Computed values

the tetragonal Cu2Nb (100) surface (space group I4/mmm) (thickness t = 5.4 Å) was studied in GGA-PBEsol, where its workfunction equals 4.44 eV.